Computed values

crystal & space group & system & theory & remark & result \\
\hline
zincblende zinc sulfide & F$\bar{4}$3m & Sn-for-Zn substitution, charge 0, atom: Zn with 4 S at 2.33 to 2.34 Å, 4.1 Å from the defect & r2SCAN meta-GGA & - & ground-state q$_{Bader}$(Zn) 0.94 e; change in Zn Bader charge relative to the perfect crystal 0.00 e \\
hydroxylated wurtzite ZnO(0001) (5.6 bridging OH/nm²) & - & surface Zn atom (bonded to 4 O; 1.3 Å below the adsorbate-free surface's top heavy atom; one of 3 alike) beside intact adsorbed Si2H6, at a coverage of 0.92/nm² & r2SCAN on r2SCAN+rVV10 geometries & the slab has an unscreened polarization field; at best metastable, as a reacted form is lower; a bond of the surface opens & ground-state partial charge on Zn from Bader analysis 1.30 e; Q$_{Bader}$ of Zn (final state, incl. core-hole charge) 1.86 e; initial-state Zn 2p3/2 CLS range over like atoms (max − min) 0.15 eV \\